We ran HSE06 on r²SCAN geometries on an H atom (of a hydroxyl; nearest O at 1.019 and 1.60 Å; its O has Ga at 1.87 Å (which has 4 O), In at 2.24 Å (6 O)) at interstitial H (charge -1; as a hydroxyl; nearest metals Ga at 2.2 Å, Zn at 2.4 Å, In at 2.7 Å, Ga at 2.8 Å and Zn at 2.9 Å) in reduced-density amorphous InGaZnO$_4$ (ρ = 5.53 g cm⁻³) (remark: such values missed their lab check, which had only other elements; a learned potential made the glass; metals trap two of the electrons, and in HSE06 such forms are almost never as stable as charge +1; includes a lasting rearrangement of the glass) and found that its quadrupole coupling C_Q of ²H is 0.157 MHz and its field-gradient asymmetry η is 0.16.